Simulation summary

Formula	System	Method	Work function [eV]
NiO	(001) film, about 10 Å thick, with Cu for the outermost Ni	PBEsol	4.39